Computed values

Within PBEsol ΔSCF on r2SCAN+rVV10 geometries, a Zr atom (in Br3Zr; bonded to 3 Br, and to 3 O of the surface) of the adsorbed product of the step O-H* + ZrBr4 → O-ZrBr3* + HBr on monoclinic ZrO$_2$(-111) hydroxylated to 4.5 bridged OH groups/nm² (0.75 nm⁻² coverage) (remark: its lab check passed, but had no case like this; its calibration, in a metal, may not carry over; the product may have lower forms; less sure for a transition metal in a compound) is found to have a binding energy E$_b$ of the zirconium 3d5/2 level with respect to the vacuum level of the surface without adsorbates (calibrated to one measured line) of 186.06 eV.